Computed values

GGA-PBEsol predicts that a La_{Sc} center (next to 6 C) in Al2ScCNO [No. 166] (substituted fraction x = 1/6) has a calculated gap between the highest occupied and lowest unoccupied levels of 0.134 eV.